DFT results

Within HSE12s, MgCd3O4 (Pmmm) (+3% biaxial strain in the (001) plane) is found to have a calculated smallest valence-to-conduction band gap at the same k-point of 1.524 eV.

the Sr-In-Pb compound Sr2In6Pb (#164) was studied in r²SCAN, where its near-Fermi-level density of states (DOS, window half-width ≈ 0.2 eV) equals 0.438 states/eV per atom.

Within PET-MAD-S 1.6 (machine-learned potential), sodium gold zirconium telluride (NaAu3ZrTe4) (#111) (-3.6% biaxial strain parallel to (100)) is found to have a cell volume per atom of 29.9 Å³/atom.

Within LDA, the Ti-W-Mn compound Ti5WMn4 (#123) (P = 8 GPa) is found to have a near-Fermi-level density of states (DOS, window half-width ≈ 0.2 eV) of 1.091 states/eV per atom.

Within LDA, ZrMn6GaPb5 (P-6m2) (remark: not the ground state) is found to have a near-Fermi-level density of states (DOS, window half-width ≈ 0.4 eV) of 0.717 states/eV per atom, a near-EF spin polarization of -12.07 % and a maximum site-projected spin moment of 2.676 μ_B.

Within r2SCAN+D3(BJ), C10H10Cl2ZnN6O2 (#2) is found to have an E_form of -0.33 eV per atom.

Mo4SSe3Te4 (#8) (P = 4 GPa) was studied in rev-vdW-DF2, where its calculated smallest valence-to-conduction band gap at the same k-point equals 0.914 eV.

ordered Si0.5Ge0.375Sn0.125 (#35) was studied in HSEsol (remark: doubtful), where its imaginary part of the refractive index at 589 nm equals 0.380.

Within PET-OMat-S (machine-learned potential), tantalum niobium nitride (Ta2NbN3) (#174) (+1.5% biaxial strain parallel to (0001)) is found to have a cell volume per atom of 11.9 Å³/atom.

Within rVV10, C2Cl16Si6 (#2) (remark: without LO-TO splitting) is found to have a highest optical phonon frequency at Γ of 820 cm-1.

Within GGA-PBEsol, potassium mercury bromide (KHgBr3) (#221) is found to have a softest optical mode frequency at q = 0 (negative if unstable) of -38.30 cm-1.

the Zr-Fe-Al compound Zr2FeAl3 (#194) was studied in r²SCAN (remark: not the ground state; doubtful), where its bulk modulus equals 122 GPa.

Within r²SCAN, the Pu-Ga compound PuGa2 (#191) is found to have a magnetization M of 1.87 μ_B/atom.

Within MVS, the Pd-Cu-Au compound Pd3Cu3Au2 (#65) (+1% biaxial strain parallel to (001)) is found to have a near-Fermi-level density of states (DOS, window half-width ≈ 0.2 eV) of 0.366 states/eV per atom.

Within PBEsol+SOC, Ti2FeAuCo2Al2 (#115) (remark: not the ground state) is found to have a calculated band gap of 0.00 eV.

Within revTPSS, Na2SeO4 (#63) is found to have a calculated smallest valence-to-conduction band gap at the same k-point of 3.846 eV.